Computed values

Crystal  Method  Remark  Result
a-Hf<sub>14.3</sub>Zr<sub>11.2</sub>Al<sub>9.4</sub>O<sub>65.1</sub>  r2SCAN+rVV10  a learned potential made the glass; this method failed its lab check; its conductivities tend to be low  Allen-Feldman thermal conductivity (100 K) 0.412 W/(m K); Allen-Feldman thermal conductivity (150 K) 0.596 W/(m K); Allen-Feldman thermal conductivity (200 K) 0.739 W/(m K); Allen-Feldman thermal conductivity (250 K) 0.844 W/(m K); Allen-Feldman thermal conductivity (400 K) 1.02 W/(m K); Allen-Feldman thermal conductivity (500 K) 1.07 W/(m K)
a-La<sub>25.3</sub>Ba<sub>18.3</sub>O<sub>56.3</sub>  r2SCAN+rVV10  a learned potential made the glass; this method failed its lab check; its conductivities tend to be low  Allen-Feldman thermal conductivity (100 K) 0.401 W/(m K); Allen-Feldman thermal conductivity (150 K) 0.497 W/(m K); Allen-Feldman thermal conductivity (200 K) 0.553 W/(m K); Allen-Feldman thermal conductivity (250 K) 0.586 W/(m K); Allen-Feldman thermal conductivity (400 K) 0.631 W/(m K); Allen-Feldman thermal conductivity (500 K) 0.643 W/(m K)
amorphous Si37Y34Hf29 oxide  r2SCAN+rVV10  a learned potential made the glass; this method failed its lab check; its conductivities tend to be low  Allen-Feldman thermal conductivity (100 K) 0.380 W/(m K); Allen-Feldman thermal conductivity (150 K) 0.503 W/(m K); Allen-Feldman thermal conductivity (200 K) 0.589 W/(m K); Allen-Feldman thermal conductivity (250 K) 0.649 W/(m K); Allen-Feldman thermal conductivity (400 K) 0.751 W/(m K); Allen-Feldman thermal conductivity (500 K) 0.785 W/(m K)
a-Hf<sub>23.4</sub>Ba<sub>14.9</sub>O<sub>61.7</sub>  r2SCAN+rVV10  a learned potential made the glass; this method failed its lab check; its conductivities tend to be low  Allen-Feldman thermal conductivity (600 K) 0.650 W/(m K)